Calculations on a single W adatom on Cu(111) with Ni in a quarter of its top layer with r²SCAN+rVV10 (remark: the added element's arrangement is assumed) yield a distance to the nearest Cu atom (at the easiest hop's saddle) of 2.45 Å, a height above the clean surface's outermost atom (at the easiest hop's saddle) of 1.91 Å, a Bader charge (at the easiest hop's saddle) of 0.31 e and a magnitude of its Hirshfeld spin moment (at the easiest hop's saddle) of 3.67 μB.